Simulation summary

crystal  space group  functional  result
Sc2ZnP  Amm2, #38  DFT-r2SCAN  atomic volume 17.9 Å^3/atom
Ca12Ag6Al  Im-3, #204  DFT-r2SCAN  partial DOS of Ca 3d states at E_F per eV and Ca atom 0.61; partial DOS of Ag 4d states at E_F per eV and Ag atom 0.021; partial DOS of Al 3p states at E_F per eV and Al atom 1.01
Rh2SnP  Pmmn, #59  DFT-r2SCAN  ħω_p 4.70 eV; Fermi-surface rms average of v_F 5.68 ×10⁵ m/s; ρ_0λ product 14.1 ×10⁻¹⁶ Ω m²; minimum unscreened plasma frequency 4.11 eV; max. plasma freq. 5.60 eV; electrical resistivity times electron mean free path (ρ·λ) for transport along the best axis 9.61 ×10⁻¹⁶ Ω m²
C12H22BN  P21  r2SCAN+rVV10  elastic tensor component C46 -0.3 GPa
Y2Al2GeSi  Amm2, #38  DFT-r2SCAN  atomic volume 19.9 Å^3/atom
BaAgAuGa2  Imm2, #44  DFT-r2SCAN  lightness (L*) 84; CIELAB a* 4; CIELAB b* 5; chroma (C*_ab) 6
C9H7BN10  P-1, #2  r2SCAN+rVV10  m_e* 11.00 m₀
Ce2C2Cl  C2/c, #15  DFT-r2SCAN  average Ce Bader charge 1.64 e; average C Bader charge -1.21 e; average Cl Bader charge -0.86 e